Task: estimate the PET-OMAD-S (machine-learned potential) result for D1a WNi4 ((110) plane strained biaxially by +3%).
Answer: strain energy Es 20.61 meV per atom and avg. in-plane stress (+ = tension) 9.440 GPa

Task: estimate the DFT (r2SCAN) result for Ag1 Ga4 Ni1 (space group No. 123) (uniaxial [001] strain of -3%, laterally clamped) (remark: doubtful).
Answer: strain energy Es 5.971 meV per atom

Task: estimate the DFT (r2SCAN) result for monoclinic SrBiO3 (sheared by +0.75% between the [100] and [010] axes).
Answer: strain energy Es 0.174 meV per atom and shear component of the stress tensor 0.483 GPa

Q: What does PET-OMAD-S (machine-learned potential) give for CuAl2-type Mo2B (uniaxially strained by +1% along [001])?
A: The strain energy Es is 1.076 meV per atom and the uniaxial stress (+ tensile, − compressive) is 2.883 GPa.

Task: estimate the r²SCAN+rVV10 result for C10 Hg1 Mn2 O10 (space group No. 2) (+4.5% equibiaxial strain in (010), other strain components zero).
Answer: strain energy Es 4.287 meV per atom and avg. in-plane stress (+ = tension) 0.830 GPa

Task: estimate the optPBE-vdW result for ordered Hf0.5Ti0.5SnS4 (space group No. 12) ((001) plane strained biaxially by +3.6%).
Answer: strain energy Es 15.19 meV per atom and avg. in-plane stress (+ = tension) 2.842 GPa

Task: estimate the PET-OMat-S (machine-learned potential) result for tetragonal YC2 (space group I4/mmm) (-1% uniaxial strain along [110]).
Answer: strain energy Es 0.827 meV per atom and uniaxial stress (+ tensile, − compressive) -1.926 GPa

Task: estimate the DFT (r2SCAN) result for Ni3Ti-type TiPt3 ((0001) plane strained biaxially by +2%).
Answer: strain energy Es 15.84 meV per atom and avg. in-plane stress (+ = tension) 8.319 GPa

Task: estimate the PET-OMat-S (machine-learned potential) result for Ag1 Au1 Pt6 (space group No. 123) ((001) plane strained biaxially by -3%).
Answer: strain energy Es 16.49 meV per atom and avg. in-plane stress (+ = tension) -6.228 GPa

Task: estimate the GFN1-xTB (tight binding) result for SnGeSi8 (space group Imm2) (+2% uniaxial strain along [001], other dimensions held).
Answer: strain energy Es 3.321 meV per atom and uniaxial stress (+ tensile, − compressive) 2.275 GPa

Task: estimate the CHGNet 0.3.0 (machine-learned potential) result for cubic V3Si (uniaxially strained by +0.5% along [110]).
Answer: strain energy Es 0.079 meV per atom and uniaxial stress (+ tensile, − compressive) 0.676 GPa

Q: What does PET-OMat-S (machine-learned potential) give for CoPt2Ni8 (space group C2/m) (+1% biaxial strain in the (010) plane, other dimensions held)?
A: The strain energy Es is 3.171 meV per atom and the avg. in-plane stress (+ = tension) is 4.208 GPa.

Q: What does DFT (r2SCAN) give for Cd1 S1 Te2 Zn2 (space group No. 21) ((001) plane strained biaxially by -1%)?
A: The strain energy Es is 1.380 meV per atom and the avg. in-plane stress (+ = tension) is -0.906 GPa.

Q: What does SevenNet-0+D3(BJ) (machine-learned potential) give for As2 F2 O6 Zr1 (space group No. 164) (uniaxially strained by -1.2% along [0001])?
A: The strain energy Es is 0.126 meV per atom and the uniaxial stress (+ tensile, − compressive) is -0.219 GPa.

Q: What does SevenNet-l3i5 (machine-learned potential) give for ordered Mn3Si0.5Ge0.5C (space group No. 121) ((001) plane strained biaxially by +3%)?
A: The strain energy Es is 25.13 meV per atom and the avg. in-plane stress (+ = tension) is 11.49 GPa.

Q: What does MEAM (force field) give for Co8 Fe1 (space group No. 139) (uniaxially strained by -0.8% along [100])?
A: The strain energy Es is 0.544 meV per atom and the uniaxial stress (+ tensile, − compressive) is -1.969 GPa.